Calculated properties

Formula & Symmetry & System & Method & Ionisation energy [eV] \\
\hline
cesium potassium iodide (Cs$_{2}$KI$_{3}$) & P$\bar{3}$m1 & (11$\bar{2}$0) facet, 5.2 Å film & DFT-r2SCAN & 5.60 \\